First-principles data

Crystal	Symmetry	Case	Theory	Remark	Highest-frequency Γ mode without LO–TO splitting [cm-1]
Ni₂V	I4/mmm, no. 139	-	GGA-PBEsol	without LO-TO splitting	279
NbV5C3	P31m	-	PET-OMAD-S (machine-learned potential)	without LO-TO splitting	737
Ir₃SnY₃	Cmcm, no. 63	-	MACE-MPA-0 (machine-learned potential)	without LO-TO splitting	180
AsCs₂Eu₂P	P4mm, no. 99	-	MACE-MPA-0 (machine-learned potential)	without LO-TO splitting	190
C10H9NO2	P21	at 2 GPa	rVV10	without LO-TO splitting	3150
Cu₅NiRh₂	Pmmm, no. 47	-	PET-OMat-S (machine-learned potential)	without LO-TO splitting	268
C₁₄H₂₂Cl₂Cu₂N₄O₂	P1̄, no. 2	pressurized to 2 GPa	rVV10	without LO-TO splitting	3195
LaO₄Pd	P1̄, no. 2	-	PET-OMat-S (machine-learned potential)	without LO-TO splitting	857
BaGe₃Te₄	Pm, no. 6	-	PET-OMat-S (machine-learned potential)	without LO-TO splitting	178
Au₇V	I4/mmm, no. 139	-	SevenNet-l3i5 (machine-learned potential)	without LO-TO splitting	167
AgAl₃CuNi₃	Pmm2, no. 25	-	SevenNet-0 (machine-learned potential)	without LO-TO splitting	366
Sn3Ge5	P-43m	-	GGA-PBEsol	without LO-TO splitting	246
BrCsIRb	P4/mmm, no. 123	uniaxially strained by -3% along [100], zero transverse strain	PET-OMAD-S (machine-learned potential)	without LO-TO splitting	93
CuFePd₆	P4/mmm, no. 123	-	GGA-PBEsol	without LO-TO splitting	235
Co₇CuN₂	P4/mmm, no. 123	-	SevenNet-l3i5 (machine-learned potential)	without LO-TO splitting	713
CoReSe₄	Cmmm, no. 65	-	PET-OMAD-S (machine-learned potential)	without LO-TO splitting	280
CaCu₂SiTe₄	I4̄2m, no. 121	-	LDA	without LO-TO splitting	362
NaPZn	P6̄m2, no. 187	-	optB88-vdW	without LO-TO splitting	342
Cd₂GeO₄ (cadmium orthogermanate)	I4/mmm, no. 139	-	BEEF-vdW	without LO-TO splitting	670
C₇H₁₀NO₅P	P1̄, no. 2	pressurized to 2 GPa	HSE06+D3(BJ)	without LO-TO splitting	3289
C22F14	C2/m	at 8 GPa	rVV10	without LO-TO splitting	2282
LaInSe3	R3m	-	PET-OMAD-S+D3(BJ) (machine-learned potential)	without LO-TO splitting	235
CoFe₂Ge	P4/mmm, no. 123	-	HSE06	doubtful; without LO-TO splitting	273
Al₂Cu₃Ti₅	P3m1, no. 156	-	EAM (force field)	without LO-TO splitting	284